Simulation summary

When YLu2Sc3Pd6 (space group Immm) is calculated with r²SCAN+SOC, the density of states N(E) averaged over approximately E_F ± 0.4 eV is 0.597 states/eV per atom. When Re2AlGaSi2 (space group I-4m2) is calculated with r2SCAN meta-GGA, the electron effective mass is 0.51 mₑ. We ran HSE06 hybrid DFT on tetragonal LuSbO4 (space group I41/amd) (remark: doubtful: two programs disagree under PBEsol) and found that its calculated direct band gap is 4.192 eV. When InAl3As2P2 (space group P3m1) (-1.5% uniaxial strain along [11-20], other dimensions held) is calculated with HSE06 hybrid DFT, the calculated direct band gap is 2.441 eV, the harmonic average of the effective mass of holes over crystal directions is 0.345 mₑ, the energy difference ΔE with respect to the unstrained lattice is 2.271 meV atom⁻¹ and the tension-positive uniaxial stress is -2.143 GPa. We ran rev-vdW-DF2 on Pt3S3Se2Te (space group P3m1) and found that its ΔH_f is 0.01 eV per atom. When hexagonal GdIn2 (space group P6/mmm) is calculated with SCAN+rVV10, the density of states N(E) averaged over approximately E_F ± 0.2 eV is 0.458 states/eV per atom, the ⟨v_F⟩ is 6.134 10⁵ m/s, the spin polarization near E_F is -40.71 % and the largest local magnetic moment (spin contribution) is 7.002 μ_B. We ran DFT (PBEsol) on Ga3AlNAs3 (space group P3m1) and found that its single-crystal elastic constant C33 is 173.2 GPa, its single-crystal elastic constant C44 is 33.59 GPa, its VRH Poisson's ratio is 0.318, its Vickers hardness predicted by an empirical model is 4.930 GPa, its polycrystalline longitudinal sound velocity is 4.961 km/s and its S-wave velocity of the polycrystalline material is 2.562 km/s. We ran DFT-LDA on trigonal W2MoS2Se4 (space group P3m1) and found that its calculated direct band gap is 0.818 eV. When rhombohedral CoPd2PtTe6 (space group R-3) is calculated with MGGAC, the density of states N(E) averaged over approximately E_F ± 0.2 eV is 0.440 states/eV per atom. When monoclinic Sr2ZrSnO6 (space group P21/c) is calculated with r²SCAN+rVV10, the calculated VBM–CBM gap is 4.79 eV. We ran DFT (PBEsol) on LaLu2TaO7 (space group Cmcm) (+1.5% biaxial strain in the (001) plane, other dimensions held) and found that its optical absorption threshold at 10 per micron is 4.178 eV, its power reflection coefficient at 589 nm is 15.83 %, its index of refraction n for 589 nm light is 2.321, its 589 nm extinction coefficient is 0.000, its index of refraction n for 193 nm light is 2.229 and its 193 nm extinction coefficient is 0.963. We ran OFR2 on NbCu7 (space group Fm-3m) (remark: doubtful: a missing or small moment may come from starting with too little spin, or none) and found that its magnetic moment per atom is 0.00 μB/atom. When cubic Zr4Au4AlGa3 (space group P-43m) (+1% uniaxial strain along [001]) is calculated with PET-OMat-S (machine-learned potential), the energy difference ΔE with respect to the unstrained lattice is 0.657 meV atom⁻¹ and the tension-positive uniaxial stress is 1.009 GPa. We ran SOGGA11 on trigonal Pt2Ni (space group P-3m1) and found that its volume per atom is 14.2 Å³ per atom. We ran DFT (PBEsol) on monoclinic Rh2MnSe6 (space group C2/m) and found that its ΔH_f is -0.44 eV per atom. We ran SevenNet-0 (machine-learned potential) on rhombohedral MgMn2C (space group R3m) and found that its compression modulus is 175 GPa. We ran DFT (PBEsol) on orthorhombic Ca2Rh2Zn (space group Immm) and found that its lowest zone-center optical phonon frequency (negative if imaginary) is 84.98 cm-1. When monoclinic Si2H6Zn (space group P21/c) is calculated with revM06, the calculated VBM–CBM gap is 4.71 eV. When monoclinic NdSiO (space group C2/m) is calculated with r2SCAN meta-GGA (remark: not the ground state), the volume per atom is 18.8 Å³ per atom. When tetragonal ScMnSi (space group P4/nmm) is calculated with DFT (PBEsol), the single-crystal elastic constant C44 is 68.33 GPa and the VRH Poisson's ratio is 0.283. We ran HSE06 hybrid DFT on Ag2SrCaMg2Si2N6 (space group C2) and found that its volume per atom is 12.8 Å³ per atom. When orthorhombic TiCu6Al5 (space group Cmmm) is calculated with DFT (PBEsol), the ΔH_f is -0.21 eV per atom. We ran HSE06 hybrid DFT on tetragonal SmRhP (space group I41md) and found that its density of states N(E) averaged over approximately E_F ± 0.2 eV is 0.403 states/eV per atom, its spin polarization near E_F is 9.10 % and its largest local magnetic moment (spin contribution) is 5.145 μ_B. We ran SevenNet-0 (machine-learned potential) on CeIrSn3 (space group I4mm) (remark: doubtful: it relaxed to a cell whose proportions differ from the given one's by over 8%) and found that its volume per atom is 25.3 Å³ per atom. When tetragonal Ta2FeIr2CoAl2 (space group P-4m2) is calculated with MVS, the magnetic moment per atom is 0.38 μB/atom. We ran DFT (PBEsol) on ZrB2C (space group R-3m) and found that its lowest zone-center optical phonon frequency (negative if imaginary) is -85.97 cm-1. We ran mBEEF on tetragonal Ta3Nb4Fe (space group P4/mmm) (spins alternating (110) planes) and found that its magnetic moment per atom is 0.00 μB/atom. We ran HSE06 hybrid DFT on Li10SiP2Se12 (space group P42mc) (-0.5% uniaxial strain along [100]) and found that its calculated VBM–CBM gap is 2.45 eV. When Cd2Zn2TeS3 (space group Cm) is calculated with DFT (PBEsol), the electron effective mass is 0.11 mₑ. When trigonal LaTiNi2Ge2 (space group P-3m1) (+2% biaxial strain in the (0001) plane) is calculated with r2SCAN meta-GGA, the volume per atom is 17.8 Å³ per atom. When monoclinic C14H8S2 (space group P21/c) is calculated with HLE17 (remark: doubtful), the electron effective mass is 2.95 mₑ. When trigonal CdZn2SeTe2 (space group P3m1) is calculated with DFT (PBEsol), the lowest zone-center optical phonon frequency (negative if imaginary) is 31.27 cm-1.